Calculated properties

At the CCSD(T)//ωB97X-D3(BJ) level, the Cl-loss channel forming SnI3⁻ in DEA to gaseous SnClI3 (remark: not checked against measurements) shows a thermochemical threshold at 0 K of -0.51 eV.
According to rev-vdW-DF2//r2SCAN+rVV10, the reaction O-[C4H12NSi]* + Hf(MeCp)2Me2 → O-Hf(MeCp)2Me* + [C4H12NSi]Me (Hf(MeCp)2Me2 = dimethylbis(methylcyclopentadienyl)hafnium) at a full inhibitor layer of bis(dimethylamino)dimethylsilane (bound by SiMe2(NMe2)2 + H* → SiC4H12N* + C2H7N; 1.7 per nm²), less one molecule per cell, on a-HfO2 (6.7 OH/nm²) (1.19 nm² cell) (remark: not checked against measurements; one patch of a glass that a learned potential made; other bonds change too) has an energy change of reaction from isolated reactants to adsorbed products of -1.21 eV and a reaction energy between isolated reactants and isolated products of -0.18 eV.
According to HSE06 ΔSCF on r2SCAN geometries, an In atom (neighbours O at 2.03, 2.12, 2.26 and 2.27 Å; H at 1.74 Å; nearest metal In at 3.15 Å; 1.74 Å from the defect) at an O vacancy holding two H (charge 0; as two H on metals; the missing O was bonded to 4 In; nearest metals In at 2.1 Å, In at 2.4 Å, In at 2.7 Å, In at 2.8 Å and In at 3.5 Å) in amorphous In2O3 (remark: not checked against measurements; a learned potential made the glass; includes a lasting rearrangement of the glass) has an In 3d XPS binding energy shift vs. the mean over In atoms in the defect-free film of 0.36 eV.
At the ωB97M(2) with measured sublimation enthalpies level, the reaction MoBr4(g) + 2 chd(g) → Mo(s) + 2 C6H6(g) + 4 HBr(g) (chd: 1,3-cyclohexadiene) (remark: the same calculation in ωB97M-V missed its lab check) shows a ΔH_298K for the reaction of -0.36 eV.